DFT results

TASK predicts that the (100) surface of Sc5SbTe4 (I4/m) (9.2 Å film) has an electronic DOS in a window of about ±0.2 eV centered on the Fermi energy of 0.565 states/eV per atom.
DFT (LDA) gives the (0001) Fe3As surface (#194) (4.2-Å-thick slab) an electronic DOS in a window of about ±0.2 eV centered on the Fermi energy of 1.416 states/eV per atom, a spin polarization around the Fermi energy of -54.94 % and a highest spin moment of any atom of 2.676 μ_B.
DFT-PBEsol gives the (100) PtRh2 surface (#139) (6.8-Å-thick slab) an electronic DOS in a window of about ±0.2 eV centered on the Fermi energy of 1.816 states/eV per atom.
DFT (LDA) predicts that NbCoGe2 (#129) has an electronic DOS in a window of about ±0.2 eV centered on the Fermi energy of 0.583 states/eV per atom.